Computed values

AgW2Ta2 (space group I4/mmm), on the lattice of Ta2W2Ru by HSE06 hybrid DFT (remark: without LO-TO splitting) -> highest-frequency Γ mode without LO–TO splitting 208 cm⁻¹
Nb2Ti2CN3 (space group Imm2) by PET-OMat-S (machine-learned potential) (remark: without LO-TO splitting) -> highest-frequency Γ mode without LO–TO splitting 654 cm⁻¹